LiPd6Zn2 [P42/mnm] / DFT (r2SCAN) / shear modulus 52 GPa / elastic modulus 140 GPa
EuGe2-type CaSi2 [P-3m1] / DFT (r2SCAN) / shear modulus 39 GPa / elastic modulus 98 GPa
Ba3Y2F12 [P4/mbm] / DFT (r2SCAN) / shear modulus 23 GPa / elastic modulus 61 GPa
orthorhombic bismuth metasilicate [Cmc21] / r2SCAN+D4 / shear modulus 53 GPa / elastic modulus 131 GPa